Computed values

Task: estimate the RPBE result for diffusion of S along the fcc Ir Σ5 (310)[001] symmetric tilt GB (remark: the same calculation in r2SCAN missed its lab check).
Answer: E$_{segr}$ vs the solute in its ground-state site in bulk Ir (<0 = bound) -1.80 eV